Simulation summary

r2SCAN predicts that TlLaO (P4/nmm) has a mean Bader basin volume V_Bader of Tl of 36.4 Å3, a mean Bader basin volume V_Bader of La of 21.5 Å3 and a mean Bader basin volume V_Bader of O of 14.0 Å3. r2SCAN predicts that Cs2GeP4O13 (P-1, triclinic) has a mean Bader basin volume V_Bader of Cs of 36.1 Å3, a mean Bader basin volume V_Bader of Ge of 5.8 Å3, a mean Bader basin volume V_Bader of P of 2.9 Å3 and a mean Bader basin volume V_Bader of O of 16.2 Å3. r2SCAN+U predicts that NaAg2CeCl6 (P21/c, monoclinic) has a mean Bader basin volume V_Bader of Na of 9.3 Å3, a mean Bader basin volume V_Bader of Ag of 21.7 Å3, a mean Bader basin volume V_Bader of Ce of 20.1 Å3 and a mean Bader basin volume V_Bader of Cl of 30.6 Å3. r2SCAN+U gives MnZr2TaO8 (C2/m, monoclinic) a mean Bader basin volume V_Bader of Mn of 8.5 Å3, a mean Bader basin volume V_Bader of Zr of 10.1 Å3, a mean Bader basin volume V_Bader of Ta of 9.0 Å3 and a mean Bader basin volume V_Bader of O of 13.4 Å3. r2SCAN gives LaRhAuSn2 (P4/nmm, tetragonal) a mean Bader basin volume V_Bader of La of 23.4 Å3, a mean Bader basin volume V_Bader of Rh of 23.2 Å3, a mean Bader basin volume V_Bader of Au of 25.0 Å3 and a mean Bader basin volume V_Bader of Sn of 21.8 Å3. r2SCAN+rVV10 gives Au2GaTa2Se4 (P3m1, trigonal) a mean Bader basin volume V_Bader of Au of 24.2 Å3, a mean Bader basin volume V_Bader of Ga of 12.5 Å3, a mean Bader basin volume V_Bader of Ta of 13.9 Å3 and a mean Bader basin volume V_Bader of Se of 24.7 Å3. r2SCAN predicts that Sc4P3Te (P63/mmc, hexagonal) has a mean Bader basin volume V_Bader of Sc of 10.9 Å3, a mean Bader basin volume V_Bader of P of 27.8 Å3 and a mean Bader basin volume V_Bader of Te of 35.0 Å3. r2SCAN+U gives CaLaFeO4 (I4mm, tetragonal) a mean Bader basin volume V_Bader of Ca of 12.2 Å3, a mean Bader basin volume V_Bader of La of 18.0 Å3, a mean Bader basin volume V_Bader of Fe of 7.1 Å3 and a mean Bader basin volume V_Bader of O of 13.5 Å3. r2SCAN gives Sr3Mg2 (R-3c, rhombohedral) a mean Bader basin volume V_Bader of Sr of 30.6 Å3 and a mean Bader basin volume V_Bader of Mg of 56.8 Å3. r2SCAN+rVV10 predicts that Rb2CuHCl6 (I4/mmm) has a mean Bader basin volume V_Bader of Rb of 27.5 Å3, a mean Bader basin volume V_Bader of Cu of 10.5 Å3, a mean Bader basin volume V_Bader of H of 2.4 Å3 and a mean Bader basin volume V_Bader of Cl of 28.9 Å3. r2SCAN gives Zn4P6ON12 (I-43m, cubic) a mean Bader basin volume V_Bader of Zn of 11.7 Å3, a mean Bader basin volume V_Bader of P of 3.3 Å3, a mean Bader basin volume V_Bader of O of 16.7 Å3 and a mean Bader basin volume V_Bader of N of 14.6 Å3. r2SCAN+rVV10 predicts that C12H14N2NiO8 (P-1, triclinic) has a mean Bader basin volume V_Bader of N of 12.6 Å3, a mean Bader basin volume V_Bader of H of 3.4 Å3, a mean Bader basin volume V_Bader of Ni of 8.9 Å3, a mean Bader basin volume V_Bader of C of 9.1 Å3 and a mean Bader basin volume V_Bader of O of 16.7 Å3. r2SCAN predicts that NaZn13-type BaCu13 has a mean Bader basin volume V_Bader of Ba of 23.6 Å3 and a mean Bader basin volume V_Bader of Cu of 13.2 Å3. r2SCAN predicts that GdTaO4 (P2/c, monoclinic) has a mean Bader basin volume V_Bader of Gd of 13.8 Å3, a mean Bader basin volume V_Bader of Ta of 9.5 Å3 and a mean Bader basin volume V_Bader of O of 13.1 Å3. r2SCAN+rVV10 gives C9H9N3O6RbS2V (P-1) a mean Bader basin volume V_Bader of Rb of 26.3 Å3, a mean Bader basin volume V_Bader of V of 7.8 Å3, a mean Bader basin volume V_Bader of C of 9.4 Å3, a mean Bader basin volume V_Bader of O of 17.4 Å3, a mean Bader basin volume V_Bader of N of 11.1 Å3 and a mean Bader basin volume V_Bader of H of 5.2 Å3. r2SCAN+rVV10 predicts that CrV2Se6 (C2/m, monoclinic) has a mean Bader basin volume V_Bader of Cr of 9.9 Å3, a mean Bader basin volume V_Bader of V of 9.6 Å3 and a mean Bader basin volume V_Bader of Se of 26.4 Å3. r2SCAN predicts that FeV2Se4 (Cm, monoclinic) has a mean Bader basin volume V_Bader of Fe of 11.2 Å3, a mean Bader basin volume V_Bader of V of 10.7 Å3 and a mean Bader basin volume V_Bader of Se of 25.5 Å3. r2SCAN predicts that LaRu2RhGa4 (R-3m) has a mean Bader basin volume V_Bader of La of 23.2 Å3, a mean Bader basin volume V_Bader of Ru of 20.2 Å3, a mean Bader basin volume V_Bader of Rh of 16.0 Å3 and a mean Bader basin volume V_Bader of Ga of 14.7 Å3. r2SCAN+rVV10 predicts that Ac3NCl6 (P-1, triclinic) has a mean Bader basin volume V_Bader of Ac of 23.8 Å3, a mean Bader basin volume V_Bader of N of 17.6 Å3 and a mean Bader basin volume V_Bader of Cl of 31.4 Å3. r2SCAN predicts that ScCuB4 (Pbam, orthorhombic) has a mean Bader basin volume V_Bader of Sc of 9.5 Å3, a mean Bader basin volume V_Bader of Cu of 9.8 Å3 and a mean Bader basin volume V_Bader of B of 8.8 Å3. r2SCAN+rVV10 predicts that Tl2ThSnS4 (P2/m) has a mean Bader basin volume V_Bader of Tl of 30.7 Å3, a mean Bader basin volume V_Bader of Th of 21.2 Å3, a mean Bader basin volume V_Bader of Sn of 22.4 Å3 and a mean Bader basin volume V_Bader of S of 29.0 Å3. r2SCAN predicts that Ni3PtGa4 (R3) has a mean Bader basin volume V_Bader of Ni of 12.3 Å3, a mean Bader basin volume V_Bader of Pt of 19.1 Å3 and a mean Bader basin volume V_Bader of Ga of 12.0 Å3. r2SCAN gives YScRuSi2 (I-4m2) a mean Bader basin volume V_Bader of Y of 15.5 Å3, a mean Bader basin volume V_Bader of Sc of 10.3 Å3, a mean Bader basin volume V_Bader of Ru of 22.8 Å3 and a mean Bader basin volume V_Bader of Si of 20.9 Å3. r2SCAN predicts that YFe4B4 (P42/n, tetragonal) has a mean Bader basin volume V_Bader of Y of 14.0 Å3, a mean Bader basin volume V_Bader of Fe of 10.5 Å3 and a mean Bader basin volume V_Bader of B of 9.7 Å3. r2SCAN gives La2MgRh3Sb4 (P-4m2, tetragonal) a mean Bader basin volume V_Bader of La of 23.3 Å3, a mean Bader basin volume V_Bader of Mg of 6.4 Å3, a mean Bader basin volume V_Bader of Rh of 22.4 Å3 and a mean Bader basin volume V_Bader of Sb of 26.7 Å3. r2SCAN+U+rVV10 gives CsCu2TcBr8 (C2/m, monoclinic) a mean Bader basin volume V_Bader of Cs of 40.0 Å3, a mean Bader basin volume V_Bader of Cu of 15.1 Å3, a mean Bader basin volume V_Bader of Tc of 13.9 Å3 and a mean Bader basin volume V_Bader of Br of 33.1 Å3. r2SCAN predicts that ordered Mg0.75Zn0.25Cu2 (R3m, rhombohedral) has a mean Bader basin volume V_Bader of Mg of 6.1 Å3, a mean Bader basin volume V_Bader of Cu of 16.3 Å3 and a mean Bader basin volume V_Bader of Zn of 16.1 Å3. r2SCAN+U gives HgNiGe2O6 (C2/c, monoclinic) a mean Bader basin volume V_Bader of Hg of 17.8 Å3, a mean Bader basin volume V_Bader of Ni of 9.1 Å3, a mean Bader basin volume V_Bader of Ge of 7.8 Å3 and a mean Bader basin volume V_Bader of O of 13.3 Å3. r2SCAN gives ZnGaCr4S8 (F-43m) a mean Bader basin volume V_Bader of Zn of 13.4 Å3, a mean Bader basin volume V_Bader of Ga of 13.6 Å3, a mean Bader basin volume V_Bader of Cr of 9.8 Å3 and a mean Bader basin volume V_Bader of S of 23.2 Å3. r2SCAN+rVV10 predicts that C24H28I2N4Pd (P-1, triclinic) has a mean Bader basin volume V_Bader of N of 11.0 Å3, a mean Bader basin volume V_Bader of H of 7.0 Å3, a mean Bader basin volume V_Bader of Pd of 18.7 Å3, a mean Bader basin volume V_Bader of C of 10.2 Å3 and a mean Bader basin volume V_Bader of I of 51.5 Å3. r2SCAN predicts that Ba2IrPtSn4 (Amm2) has a mean Bader basin volume V_Bader of Ba of 28.0 Å3, a mean Bader basin volume V_Bader of Ir of 26.6 Å3, a mean Bader basin volume V_Bader of Pt of 26.7 Å3 and a mean Bader basin volume V_Bader of Sn of 27.0 Å3. r2SCAN predicts that LaAgZnAl (F-43m) has a mean Bader basin volume V_Bader of La of 21.3 Å3, a mean Bader basin volume V_Bader of Ag of 23.4 Å3, a mean Bader basin volume V_Bader of Zn of 20.4 Å3 and a mean Bader basin volume V_Bader of Al of 19.8 Å3.